Computed values

## ferroelectric o-phase (Pca21) Hf₀.₅Zr₀.₅O₂ (111) layer between two grounded Ru (0001) contacts, 6 cation planes thick, ordered alloy, hcp Ru strained to fit the film, abrupt single-domain model, polarization counted from cubic fluorite, with Sn in place of all the outermost cations at its top interface, at the bottom electrode
LDA on r2SCAN+rVV10 geometries results
remark: the same calculation in r2SCAN+rVV10 missed its lab check; includes any change in the interface's bonding
change in electron Schottky barrier height on polarization reversal (P away from minus toward the electrode): -0.24 eV

## monoclinic InGaZnO₄ (P2/m, monoclinic), complex formed by an aluminum dopant on a zinc site and a vacant indium site (Al_Zn–Va_In), with its cations ordered, on the In site with 6 O neighbours at a mean 2.19 Å, net spin 1 μB at charge +1 and 2 μB at charge 0, in a metastable form at charge +1
DD-r2SCAN results
remark: the same atoms are lower as another defect; may be a broken-symmetry spin state; one charge is never the lowest (negative U); the spin is unsure; the carrier's state changes on the way, so the curve is extrapolated; such barriers missed their lab check, and real ones can be far lower
E_b (Marcus), electron capture, q = +1: 0.40 eV

## 4H-SiC, complex formed by an aluminum dopant on a silicon site and a vacant carbon site (Al_Si–Va_C), on the hexagonal site of C and the quasi-cubic site of Si, net spin 0 μB at charge +1 and 1 μB at charge 0, in a metastable form at charge +1
DD-r2SCAN results
remark: such values missed their lab check
Franck–Condon relaxation energy in charge state +1 after a vertical transition from charge state 0: 0.49 eV
electron–phonon coupling strength (Huang–Rhys factor) in charge state +1, from the geometry of charge state 0: 9.9
effective phonon energy ħΩ in charge state +1, along the +1/0 configuration coordinate: 44 meV
Franck–Condon relaxation energy in charge state 0 after a vertical transition from charge state +1: 0.44 eV
electron–phonon coupling strength (Huang–Rhys factor) in charge state 0, from the geometry of charge state +1: 9.1
effective phonon energy ħΩ in charge state 0, along the +1/0 configuration coordinate: 42 meV

## amorphous-phase As₂Se₃, reaction Se-Se + HCl → Se-Cl + H-Se of one molecule with one Se-Se bond, at one 2.35 Å bond picked as typical, with the attacked Se bonded to 1 Se and 1 As, and the leaving Se to 1 Se and 1 As at an angle of 103° to the bond
rev-vdW-DF2 on r2SCAN+rVV10 geometries results
remark: not checked against measurements; a learned potential made the glass
pre-reactive complex energy relative to the separated reactants (free molecule and empty glass): -0.22 eV

## hexagonal Ru (P6₃/mmc, hexagonal), unsupported (11-20) film with a thickness of 0.68 nm, made, 5 atomic layers, with 5 H atoms/nm² adsorbed in an ordered layer on the top face, 300 K, current along [0001]
RPBE on rescaled r2SCAN geometries results
remark: not checked against measurements; functionals differ widely on its moments
ballistic Landauer conductance per width: 8.07 G₀/nm
Sharvin conductance per unit cross section G_Sh/A: 0.914 ×10¹⁵ S/m²
conductance per unit cross section relative to bulk in the ballistic limit: 0.554
(σ/τ)/(σ/τ)_bulk at equal constant τ: 0.235
majority-spin ballistic conductance fraction G_maj/(G_maj + G_min): 49 %
ballistic conductance ratio G/G_clean (same crystallographic direction): 0.680

## cubic CaF₂ (Fm-3m, cubic), (100) cleavage, fluorite-type structure, a cut that shares one atomic plane's atoms between the two sides, with F outermost on both sides
r2SCAN meta-GGA results
remark: this cut was chosen for its relaxed work, and a flat one may break fewer bonds; on a k-mesh that may miss the band edges
theoretical bandgap at a rigid opening displacement of 0.15 Å: 7.70 eV
theoretical bandgap at a rigid opening displacement of 0.3 Å: 7.28 eV
theoretical bandgap at a rigid opening displacement of 0.45 Å: 6.91 eV
theoretical bandgap at a rigid opening displacement of 0.6 Å: 6.57 eV
theoretical bandgap at a rigid opening displacement of 0.8 Å: 6.21 eV
theoretical bandgap at a rigid opening displacement of 1.05 Å: 5.90 eV

## rutile TiO₂, osmium dopant on a titanium site (Os_Ti), charge +1, spin 3/2, about D2h symmetry, nucleus: Ti with 6 O at 1.93 to 2.00 Å, 3.59 Å from the atom with the most spin, mean of 4 alike
r2SCAN on HSE06 geometries results
remark: hardly checked against measurements for such a metal; in a test radical the isotropic part was over 25% off the all-electron value
A_iso(⁴⁷Ti): -1.15 MHz
A_dip(⁴⁷Ti) (A∥ = A_iso + 2A_dip): -0.21 MHz

## ligand redistribution TiH₃Cl(g) + AlH₃(g) → TiH₄(g) + AlH₂Cl(g)
PBE0-D3(BJ)//ωB97X-D3(BJ) results
remark: not checked against measurements
reaction enthalpy ΔH_r (298 K): 53.3 kJ mol⁻¹